First-principles data

Au_ad on free-standing ML h-BN by r2SCAN+rVV10 (remark: not checked against measurements) => binding energy of the free neutral atom to the sheet (positive if bound) 0.55 eV
Ruddlesden–Popper (RP) compound Ca3Ti2O7, SG Cmc21, stress = 0, ideal RP axes a ≤ b by PBEsol on r2SCAN+rVV10 geometries (remark: this method missed its lab check) => optical permittivity along a 5.51, optical permittivity along b 5.51, optical permittivity along c 5.25
Ir3LuB2 [#191], r2SCAN-optimized geometry by r2SCAN + SOC + Boltzmann transport with a constant relaxation time (remark: the same calculation in r2SCAN missed its lab check on Hall coefficients for a constant mean free path; the mean Hall coefficient's sign depends on the scattering that is assumed; so anisotropic that a polycrystal's value can lie far from the mean) => ordinary weak-field Hall coefficient at 295 K (negative if electron-like) (field along a) 4.17 ×10⁻¹⁰ m³/C, ordinary weak-field Hall coefficient at 295 K (negative if electron-like) (field along c) -0.578 ×10⁻¹⁰ m³/C, ordinary weak-field Hall coefficient at 295 K (negative if electron-like) (averaged over directions) 2.59 ×10⁻¹⁰ m³/C
zinc-blende BP, interstitial Cr (Cr_i) by r2SCAN with HSE06 band edges (remark: a lower state may be missing; less sure for a partly filled d or f shell; a charge may not be stable; an unsure finite-size correction) => transition level above valence band (+2/+1) 0.10 eV, transition level below conduction band (+2/+1) 1.87 eV
OH-terminated amorphous Al2O3 (7.2 OH nm⁻²), AsH3 adsorbed, 1.11 nm² surface unit cell by transition-state theory on rev-vdW-DF2//r2SCAN+rVV10 (remark: not checked against measurements; one patch of a glass that a learned potential made; the slab has a lower form) => Arrhenius activation energy of molecular desorption (250 °C) 0.22 eV, log10 of the rate constant of molecular desorption in s⁻¹ (150 °C) 12.3, log10 of the rate constant of molecular desorption in s⁻¹ (250 °C) 12.8
second transition state in the aqueous oxidation of the Si-H bond of Si(GeH3)2(OH)-H (a cluster model of SiGe) by HO2⁻, 3 further explicit waters, etchant at 1 mol/L, multistep oxidation; at this point: H-O forms, Si-H breaks, O-O breaks and H transfer by B3LYP-D4/C-PCM => Si-H distance (bond to the leaving group) 1.637 Å, magnitude of the imaginary frequency 696 cm-1
CN adlayer on the Si-terminated NbSi2(10-12) surface, 1.53 nm² surface supercell by r2SCAN+rVV10//rev-vdW-DF2 (remark: not checked against measurements; the surface itself rearranges) => mean formation energy per adsorbate (10.4 per nm², against CH4(g), NH3(g) and H2(g)) 2.71 eV
gas-phase reaction BiH2Br → BiH + HBr by ωB97M-V//PBE0-D3(BJ) (remark: not checked against measurements; spin-orbit coupling is treated only roughly) => reaction enthalpy at 298 K 89.5 kJ/mol, Gibbs energy of reaction at 298 K and 1 bar 56 kJ/mol, Gibbs energy of reaction at 500 K and 1 bar 33 kJ/mol, Gibbs energy of reaction at 700 K and 1 bar 10 kJ/mol
Al7GaN8 [#8], Ti incorporated on the Ga sublattice (Ti_Ga), chemically ordered alloy by r2SCAN meta-GGA => distance from the Ti atom to its nearest neighbour, N (charge +1) 1.93 Å, displacement of the Ti atom from the lattice site (charge +1) 0.04 Å, distance from the Ti atom to its nearest neighbour, N (charge 0) 1.98 Å, displacement of the Ti atom from the lattice site (charge 0) 0.12 Å, distance from the Ti atom to its nearest neighbour, N (charge -1) 2.06 Å, displacement of the Ti atom from the lattice site (charge -1) 0.26 Å
LaPdPb [P-62m], r2SCAN structure by LAK + Boltzmann transport with a constant mean free path (remark: the same calculation in r2SCAN missed its lab check; so anisotropic that a polycrystal's value can lie far from the mean) => apparent carrier density from the size of the mean Hall coefficient at 295 K 1.44 ×10²² cm⁻³, Hall mobility at 295 K per nm of mean free path 1.05 cm²/(V s)
otherwise adsorbate-free Si(001) 2×1 surface with one Sn atom in the subsurface directly under the adsorption site, reaction Cl* + H* → HCl(g) (recombinative desorption) at the two atoms of one dimer (Si-Cl and Si-H), surface cell area 2.36 nm² by r2SCAN+rVV10 => zero-point correction to the reaction energy (to the separated products) -0.08 eV
the gas-phase protolysis GaF3 + CH3OH → Ga(CH3O)F2 + HF by r2SCAN-D4//ωB97X-D3(BJ) => reaction enthalpy at 298 K 19.3 kJ/mol
gas-phase reaction MnCp(CO)2(thf) → MnCp(CO)(thf) + CO, thf: tetrahydrofuran by CCSD(T)//PBE0-D3(BJ) (remark: a ground state's spin is unsure; the program warned about an electronic state) => bond dissociation enthalpy at 298 K 189.3 kJ/mol
clean (110) surface of NiAl, Al atom (bonded to 2 C and Cl, and to Ni of the surface) of intact adsorbed AlMe2Cl, areal coverage of 1.08 per square nanometer by r2SCAN ΔSCF on r2SCAN+rVV10 geometries (remark: its lab check passed, but had no case like this) => core-level Al 2p3/2 binding-energy shift (relative to the substrate's own line) 0.07 eV, initial-state part of the Al 2p3/2 shift (relative to the substrate's own line) -0.50 eV, final-state (screening) part of the Al 2p3/2 shift (relative to the substrate's own line) 0.57 eV
4H-SiC [P63mc], interstitial C next to interstitial H, 4H polytype, charge -1, C1 symmetry, local vibrational mode: the highest of 7 found about its light atoms, mainly a stretch of C-H by r2SCAN meta-GGA (remark: further local modes may be missing) => share of the mode's kinetic energy (on the defect's H) 0.93, share of the mode's kinetic energy (on the defect's C) 0.07, angle of the motion from the c axis (for the defect's H) 42 degrees
γ-ZrH by RPBE//rev-vdW-DF2 (remark: not checked against measurements) => harmonic enthalpy of formation at 298 K (from solid Zr and H2 gas at 1 bar) -0.340 eV/atom
amorphous Ga-Zn-O with Ga:Zn = 1:2, O atom (bonded to 2 Ga and 2 Zn; 2.95 Å from the defect) at interstitial H (charge -1; as a hydroxyl; nearest metals Ga at 2.4 Å, Zn at 2.5 Å, Zn at 2.5 Å, Zn at 2.6 Å and Zn at 3.0 Å) by LAK on r2SCAN geometries (remark: such values missed their lab check; a learned potential made the glass; it may ionize in a larger cell; metals trap two of the electrons, and in HSE06 such forms are almost never as stable as charge +1) => quadrupole coupling C_Q of ¹⁷O 2.32 MHz
C dangling bond (backed by three Si, a C adatom on the hollow site) near the interface of SiO2 on the polar faces of 4H-SiC (model 4), 0.4 Å into the amorphous SiO2 from interface 1, the Si face (0001) of 4H-SiC against SiO2 by r2SCAN meta-GGA (remark: one site in one model; the same calculation in HSE06 missed its lab check) => effective correlation energy U (charge 0) 1.87 eV
amorphous InGaZnO_x (In/Ga/Zn molar ratio 4/2/3), O atom (neighbours In at 2.05 Å (which has 5 O), In at 2.10 Å (5 O), In at 2.11 Å (6 O)), no defects, quench #2 by r2SCAN ΔSCF (remark: not checked against measurements; a learned potential made the glass) => core-level O 1s binding-energy shift (relative to its element's mean in the defect-free film) -0.36 eV
atomic Br adsorbed on Si-terminated tetragonal WSi2(112) by optB88-vdW//rev-vdW-DF2 (remark: the same calculation in rev-vdW-DF2 missed its lab check on binding energies) => harmonic free energy of adsorption at 10 Pa (200 °C) -2.31 eV, harmonic free energy of adsorption at 10 Pa (300 °C) -2.11 eV, harmonic free energy of adsorption at 10 Pa (400 °C) -1.91 eV
elementary step CH3CH* → CH3* + CH* on RhAl(110) with mixed Al/Rh termination by rev-vdW-DF2 (remark: this method missed its lab check) => activation barrier from the adsorbed reactant 1.35 eV
gas-phase ion-pair formation e⁻ + SnH2(vinyl) → SnH2⁺ (as loosely held pieces) + C2H3⁻ + e⁻ by r2SCAN-D4//ωB97X-D3(BJ) (remark: not checked against measurements) => thermochemical threshold energy at 0 K 9.39 eV
bare, unpassivated (001) surface of the C54 polymorph of TiSi2, C atom (in C4H10N; bonded to 3 H and C, and to Ti of the surface) of reacted Ta(NtBu)(NEt2)3 (split into C12H29N3Ta (on Si and Ti) and C4H10N (on Si and Ti)), areal coverage of 0.64 per square nanometer by r2SCAN on r2SCAN+rVV10 geometries (remark: the thin slab distorts; the surface is metastable, as it has a lower form; other products may be lower) => Bader charge of C (ground state) -0.13 e, Bader charge of C (with the core hole, counting its charge) -1.14 e, adsorbate's gain of Bader electrons with the core hole (which overstates the charge transfer) 0.49
adsorbate-free RuO2(110), reaction HfCl4 → HfCl3* + Cl* (dissociative adsorption), surface cell area 1.18 nm² by rev-vdW-DF2//r2SCAN+rVV10 (remark: not checked against measurements; its electronic state is in doubt; r2SCAN+rVV10's magnetism here may be an artefact) => adsorption energy before reaction (negative if bound) -3.08 eV, reaction energy (from the separated reactants to the product) -2.51 eV, reaction energy (from the separated reactants to the product, at the best site found) -4.01 eV